DFT results

Crystal, Symmetry, System, Method, Remark, E_form [eV atom⁻¹], experiment
PtPdSi, I-4m2, -, r²SCAN, doubtful: it includes the strain energy of another functional's geometry, -0.7, -
Ni2Cu5, C2/m, -, PBE, doubtful: it includes the strain energy of another functional's geometry, 0.0, -
In6Sb3PAs2, P3m1, -, PBE, -, -0.1, -
Sc2TaNbN4, P-6m2, -, AM05, doubtful: it includes the strain energy of another functional's geometry, -2.0, -
Si2P2O, Cmc21, -, PBEsol, doubtful: it includes the strain energy of another functional's geometry, -0.8, -
Ti2TaNbMo2Si12, C2, -, PBE, doubtful: it includes the strain energy of another functional's geometry, -0.5, -
Sn2SiGeO8, P1, -, MACE-MPA-0+D3(BJ) (machine-learned potential), -, -2.0, -
SnPtS4, C2/m, "ultrathin sheet, 1 monolayer", MS2, doubtful: it includes the strain energy of another functional's geometry, -0.4, -
2H-WS2, P6_3/mmc, -, PW91, doubtful: it includes the strain energy of another functional's geometry, -0.8, "formation enthalpy = -259.4 kJ/mol (C7, 298.15 K)"
WReS3Te, P2_1/m, -, PET-OMat-S (machine-learned potential), doubtful: it includes the strain energy of another functional's geometry, -0.4, -
SrPbCl4, R-3m, -, PET-OMAD-S (machine-learned potential), -, -1.9, -
Sr4AlIn3Sn4, P3m1, -, LAK, doubtful: it includes the strain energy of another functional's geometry, -0.5, -
WMoS4, Cm, "ultrathin sheet, 1 monolayer", PBE, doubtful: it includes the strain energy of another functional's geometry, -0.9, -
AlIn2GaAs3P, Cm, -, MS2, doubtful: it includes the strain energy of another functional's geometry, -0.3, -
WGe2, I4/mmm, -, PBEsol, -, 0.0, -
LuInGaAlO6, Cm, -, PBE, -, -2.4, -